Computed values

In3AlAs4 (P-43m, no. 215), point defect Fe_i, an ordered alloy / DD-RSH-CAM (remark: this charge state isn't settled) / closest iron–arsenic distance, charge state +2 2.53 Å